crystal & symmetry & system & functional & result & lab value \\
\hline
Lu5IrSb2 & I4/mcm & - & r2SCAN & largest local moment 0.21 μ_B; Js 0.00 T; unsigned degree of spin polarisation at EF 0.0 %; energy change from FM to the most stable non-FM ordering -19 meV per magnetic atom & - \\
LiMnRhO4 & Imma & - & r²SCAN+U+rVV10 & crystallographic density Dx 5.33 g/cc; energy relative to competing phases -16 meV per atom & - \\
Sc(SO4)Br & Pnma & - & r²SCAN+rVV10 & volume 16.5 Å^3/atom & - \\
CaSi2B2O8 & Pnma & - & DD-r²SCANH & bandgap difference (lowest direct − fundamental, DD-r2SCANH) 0.00 eV & - \\
Nb3Mn8Zn2Al3 & I4/mmm & - & r2SCAN & crystallographic density Dx 6.52 g/cc; E_coh 3.85 eV/atom; density of states at the Fermi level 0.601 per eV per atom & - \\
CsRbO & C2/m & - & vdW-DF-cx & exfoliation energy per unit area 9.3 meV/Å² & - \\
Tl2HgGeTe4 & I-42m & - & r²SCAN+rVV10 & crystallographic density Dx 7.84 g/cc; energy relative to competing phases -15 meV per atom; E_coh 2.68 eV/atom & - \\
OsBe3B2 & R3m & - & r2SCAN & E_form 0.08 eV/atom & - \\
NiGa2Se4 & P-3m1 & - & r²SCAN+rVV10 & net spin moment 0.00 μ_B/atom & - \\
HfMnP & Pnma & - & LDA & self-consistent magnetic hardness κ in LDA 0.76; self-consistent bound on the energy product in LDA 52 kJ/m³; μ_0M (LDA) 0.51 T & - \\
RbK5O3 & R-3m & - & r2SCAN & computed energy gap 1.21 eV & - \\
Li2ZnO2 & Pna21 & - & r2SCAN & volume 9.3 Å^3/atom & - \\
BaRhO3 & Pm-3m & double counting: following, kelvin: 600 & PBEsol+DMFT at 600 K, paramagnetic & DMFT-calculated electronic gap of the paramagnet 0.0 eV; m*/m_DFT from DMFT 1.5; DMFT-calculated electronic heat capacity coefficient per f.u. 14.6 mJ/(mol K²); largest long-lived local moment along one axis in paramagnetic DMFT 0.4 μ_B; largest instantaneous local magnetic moment along one axis from DMFT 1.36 μ_B & - \\
TiP2O6 & P21/c & - & r²SCAN+rVV10 & E_form -2.61 eV/atom & - \\
RaPtI6 & F-43m & - & HSE06 & computed smallest valence-to-conduction band separation at the same k-point 0.85 eV & - \\
CsMo3O8 & P-3m1 & - & r2SCAN & E_form -2.15 eV/atom & - \\
RbMnTi2O6 & C2/m & - & r²SCAN+U+rVV10 & net spin moment 0.00 μ_B/atom & - \\
KCuMn3Se4 & Cmme & - & r2SCAN & energy change from FM to the most stable non-FM ordering -350 meV per magnetic atom & - \\
NaLuW2O8 & I-4 & - & HSE06 & computed energy gap 5.26 eV & - \\
L12 TaCo3 & Pm-3m & - & PBE & crystallographic density Dx 12.36 g/cc; E_coh 6.04 eV/atom; density of states at the Fermi level 0.83 per eV per atom & density = 12.25 g/cm³ (α, Cu3Au type, X-ray density, metastable phase, X-ray diffraction) \\
Cs2K2Ni3F10 & I4/mmm & - & r²SCAN+U & E_form -2.65 eV/atom & - \\
BaLa2O4 & Cmcm & - & r2SCAN & crystallographic density Dx 6.18 g/cc; energy relative to competing phases 39 meV per atom; E_coh 6.43 eV/atom & - \\
CsAsF6 & R-3m & - & r2SCAN & crystallographic density Dx 3.81 g/cc; energy relative to competing phases -287 meV per atom; E_coh 3.77 eV/atom & - \\
PdPt2CuZn2 & P4/mmm & - & r2SCAN & bulk modulus B 185 GPa & - \\